First-principles data

Within r²SCAN, alpha-silver difluoride (Pbca) is found to have an effective electron mass in the b direction of 0.92 m_e, a conduction-band effective mass along a of 9.2 m_e and an electron effective mass along c of 10 m_e.